Calculated properties

monoclinic ZrPtNi3Pd [Cc, #9] by PET-OMat-S (machine-learned potential) -> K0 191 GPa